Calculated properties

[HSE06@PBE] diamond cubic Si [Fd-3m], (111) face, 6.3 Å film, hydrogen-capped: ionization energy = 5.27 eV
[AM05] alpha-AlLiO2, Pb substituting for Al (PbAl), under -0.75% of biaxial strain in the (0001) plane ({111} on the underlying cubic axes), 1 in 7 (remark: doubtful: it includes the strain energy of another functional's geometry): energy of substitution = 9.94 eV
[DFT-PBE] GeCSi10 [P1], Mg substituting for Si (MgSi) (site 7 of 10), 1 in 30: calculated occupied-unoccupied gap = 0.000 eV
[SCAN] Sn2Mg3SiN6 [P31m]: CBM effective mass = 0.14 mₑ
[PBE+D3(BJ)] ordered SnSe0.5S0.5Te, nanosheet: work function Φ = 5.11 eV
[DFT-PBEsol] SnV6Sb [Pm-3], Bi substituting for Sn (Bi_Sn), 1 in 4 (remark: doubtful): average DOS within approximately ±0.4 eV of the Fermi level = 0.913 states/eV per atom
[HSE06@PBE] rhombohedral LaOF [R-3m], (0001) face, 6.7 Å film: ionization energy = 6.70 eV
[PBE+D3(BJ)] In2Te5 [Cmc2_1], nanosheet, 1 layer: average nearest-neighbor distance ⟨dNN⟩ = 2.827 Å, geometric thickness (center to center of the outermost atoms) = 4.168 Å, a-axis lattice constant = 4.313 Å, unit cell dimension b = 16.34 Å
[DFT-PBE] Al3BAs4 [P-43m]: Hill shear modulus = 48.74 GPa, VRH-averaged elastic modulus E = 120.8 GPa, frequency of the highest optical mode at Γ in the computed cell = 509.1 cm^-1, ΔH_mix relative to BAs (F-43m) and AlAs (F-43m) = 132.8 meV per atom, Poisson's ratio (Hill) = 0.239, Vickers hardness (empirical model) = 7.359 GPa
[PET-OMAD-S+D3(BJ) (machine-learned potential)] Ag3CsS2 [C2/m], (100) face, 7.3 Å film: surface energy = 0.88 J m-2
[AM05] A15 AuNb3, Cu substituting for Au (CuAu), 1 in 8: average DOS within approximately ±0.4 eV of the Fermi level = 1.154 states/eV per atom
[DFT-r2SCAN] Cd2HgS2Te [P3m1]: mean atomic volume = 28.8 Å^3/atom